Calculated properties

Within r²SCAN, GaAs(110) contacted by YPt<sub>3</sub> is found to have an interfacial energy of 0.28 J/m2.

Si(001) contacted by YAu was studied in r²SCAN, where its interfacial energy equals 0.21 J/m2.

Within r²SCAN, Si(001) contacted by YGa<sub>2</sub> is found to have an interfacial energy of 0.69 J/m2.

Ti2AlC on BeTe(110) was studied in r²SCAN, where its interfacial energy equals 0.09 J/m2.

Within r²SCAN, Ga<sub>2</sub>AsSb(110) contacted by LaSn<sub>3</sub> is found to have an interfacial energy of 0.14 J/m2.

Sc3CoC4 on AlGaAs2(110) was studied in r²SCAN, where its interfacial energy equals 0.28 J/m2.

C49-TiSi2 on Si(001) was studied in r²SCAN, where its interfacial energy equals 1.61 J/m2.

Within r²SCAN, AlP(110) contacted by Sb is found to have an interfacial energy of 0.77 J/m2.

Si(001) contacted by Cr<sub>3</sub>Si, with segregated Sb was studied in r²SCAN, where its interfacial energy equals 1.87 J/m2.

Within r²SCAN, ZnTe(110) contacted by TiC is found to have an interfacial energy of 0.84 J/m2.

Within r²SCAN, AlN(10-10) contacted by Hf<sub>2</sub>Cu is found to have an interfacial energy of 1.21 J/m2.

Within r²SCAN, PdSn3 on AlGaSb2(001) is found to have an interfacial energy of 0.34 J/m2.

CdZnTe<sub>2</sub>(001) contacted by HfGa<sub>2</sub> was studied in r²SCAN, where its interfacial energy equals 0.67 J/m2.

InAlAs<sub>2</sub>(001) contacted by V<sub>5</sub>Si<sub>3</sub> was studied in r²SCAN, where its interfacial energy equals 1.28 J/m2.

Within r²SCAN, NiSb on In2AsP(110) is found to have an interfacial energy of 0.71 J/m2.

α-Ga<sub>2</sub>O<sub>3</sub>(11-20) contacted by AuCu was studied in r²SCAN, where its interfacial energy equals 1.72 J/m2.